Calculated properties

trigonal Rb2LiSbCl6 (P-3m1)
functional: r2SCAN+rVV10
quadrupolar coupling at the ¹²¹Sb nucleus: 0.91 mm/s